Simulation summary

Formula	Space group	Theory	Volume [Å^3/atom]
cubic RuBa2	Fm-3m	DFT-PBE	35.0